Calculated properties

| formula | symmetry | case | functional | remark | result |
|---|---|---|---|---|---|
| SiO2 | P212121 | - | HLE17 | - | hole effective mass (harmonic mean over directions) 2.082 m0 |
| Mg5STe4 | Imm2 | - | DFT (r2SCAN) | - | hole effective mass (harmonic mean over directions) 0.616 m0 |
| ZnGaF5 | Immm | -3% uniaxial deformation along [100] | DFT (PBEsol) | - | hole effective mass (harmonic mean over directions) 1.930 m0; stress along the uniaxial loading direction (positive for tension) -8.466 GPa |
| cubic SrSnO3 | - | biaxially strained by +1.5% in the (111) plane | GLLB-SC | doubtful | hole effective mass (harmonic mean over directions) 1.375 m0 |
| PbCd4Se5 | R3m | in the PbCd4S5 lattice | DFT (r2SCAN) | - | hole effective mass (harmonic mean over directions) 0.728 m0 |
| C6H18SSi2 | C2/c | at a pressure of 8 GPa | HSE06+D3 | doubtful | hole effective mass (harmonic mean over directions) 2.582 m0 |
| Al2SSe2 | Immm | - | TASK | doubtful | hole effective mass (harmonic mean over directions) 0.513 m0 |
| PS3F | Pc | - | r2SCAN+D3(BJ) | - | hole effective mass (harmonic mean over directions) 1.206 m0 |
| Sr4CaTe5 | R-3m | on the lattice of Ba4CaTe5 | DFT (PBEsol) | - | hole effective mass (harmonic mean over directions) 0.352 m0 |
| Ga5InP4Sb2 | Pmm2 | - | DFT (r2SCAN) | - | hole effective mass (harmonic mean over directions) 0.149 m0 |
| Pb3Cl2Br4 | P-3m1 | - | TASK | - | hole effective mass (harmonic mean over directions) 3.006 m0; median of the energy distribution of optical transitions 7.086 eV |
| YNbS4 | C2/c | - | DFT (r2SCAN) | - | hole effective mass (harmonic mean over directions) 0.442 m0 |
| C4H10N2O4 | Pccn | biaxially strained by -1% in the (010) plane | r2SCAN+D3(BJ)-ATM | doubtful | hole effective mass (harmonic mean over directions) 6.603 m0 |
| LiAgCuTaTe4 | P222 | - | DFT (r2SCAN) | doubtful | hole effective mass (harmonic mean over directions) 0.611 m0 |
| Al6AsP5 | Cm | +2% uniaxial deformation along [001] | DFT (PBEsol) | - | hole effective mass (harmonic mean over directions) 0.328 m0; energy difference ΔE with respect to the unstrained lattice 3.043 meV/atom; stress along the uniaxial loading direction (positive for tension) 2.390 GPa |
| K2NiF4-type Ba2SnO4 | - | at a pressure of 3 GPa | DFT (r2SCAN) | - | hole effective mass (harmonic mean over directions) 1.694 m0; median of the energy distribution of optical transitions 9.236 eV |
| YGaAl2N4 | C2/m | in the InGaAl2N4 lattice | TASK | - | hole effective mass (harmonic mean over directions) 0.570 m0 |
| C16H4Cl4N4 | P-1 | at a pressure of 2 GPa | DFT-LDA | - | hole effective mass (harmonic mean over directions) 1.455 m0 |
| SnBiSe3 | R-3 | - | r2SCAN+D3(BJ) | doubtful: the gap is so narrow that the bands may be inverted | hole effective mass (harmonic mean over directions) 0.248 m0 |
| Mg2AgAlS4 | Aem2 | - | DFT (PBEsol) | doubtful | hole effective mass (harmonic mean over directions) 1.044 m0 |
| BaSrAu2S2F2 | P4mm | - | vdW-DF2 | - | hole effective mass (harmonic mean over directions) 0.751 m0 |
| LiGaSe2 | P-4m2 | - | hybrid DFT (HSE06) | doubtful | hole effective mass (harmonic mean over directions) 0.514 m0 |
| Li2SiTeO6 | R3 | - | DFT (r2SCAN) | - | hole effective mass (harmonic mean over directions) 3.201 m0; Voigt–Reuss–Hill shear modulus 46.87 GPa; isotropic Young's modulus in the Voigt–Reuss–Hill (VRH) scheme 121.7 GPa; elastic stiffness coefficient c11 323.3 GPa; elastic stiffness coefficient c12 116.2 GPa |
| AgNa2VSe4 | I-42m | - | rSCAN | - | hole effective mass (harmonic mean over directions) 0.751 m0 |